formula, functional, remark, result
Nb substituting for W in an isolated 2H-WSe2 monolayer biaxially stretched by 2%, DFT-HSE06, "such sites, shapes and spins missed their lab check", nearest-neighbor Nb–Se distance in charge state +1 2.58 Å; Bader charge of the Nb atom in charge state +1 1.54 e; net spin magnetic moment (q = 0) 1 μ_B; nearest-neighbor Nb–Se distance in charge state 0 2.56 Å; Bader charge of the Nb atom in charge state 0 1.53 e; net spin magnetic moment (q = -1) 0.0 μ_B
Nb on Mo's site beside an adatom of H in free-standing monolayer 2H-MoSe2, DFT-HSE06, "the same atoms are lower as another defect; such sites, shapes and spins missed their lab check", "nearest-neighbor Nb–Se distance in charge state -1 2.56 Å; Bader charge of the Nb atom in charge state -1 1.48 e; nearest-neighbor H–Se distance in charge state -1 1.52 Å; vertical height of H above the outermost atomic layer of the monolayer, charge state -1 1.19 Å; Bader charge of the H atom in charge state -1 -0.09 e"